DFT results

DFT-PBEsol run on cubic PdZrSrBaO6 (F-43m) (remark: doubtful: the cell and its end members may not have kept one structure) finished: formation energy referenced to the Fm-3m phases of Ba2ZrPdO6 and Sr2ZrPdO6 = 3.971 meV/atom